Simulation summary

| Crystal | Symmetry | Method | Product of resistivity and electron mean free path along the c direction [10⁻¹⁶ Ω m²] |
|---|---|---|---|
| tetra-auricupride (AuCu) | - | LDA | 9.231 |
| Ti2NbCN2 | No. 107 | PBEsol | 16.66 |